Calculated properties

Task: estimate the SG4 result for FeNbHf (space group #74) (remark: without LO-TO splitting).
Answer: highest Γ-point phonon frequency 322 cm⁻¹